Simulation summary

[SevenNet-0 (machine-learned potential)] SnTiBr6 (space group Fm-3m): min. optical phonon freq. at Γ (imag. as negative) = -57.26 cm^-1
[MACE-MPA-0 (machine-learned potential)] IrNi2Si4 (space group R-3m): min. optical phonon freq. at Γ (imag. as negative) = 81.45 cm^-1
[PET-OMat-S (machine-learned potential)] Zr2TaSb (space group P4/mmm): min. optical phonon freq. at Γ (imag. as negative) = 113.8 cm^-1
[r²SCAN] YbHg2P2 (space group P-3m1): min. optical phonon freq. at Γ (imag. as negative) = 47.98 cm^-1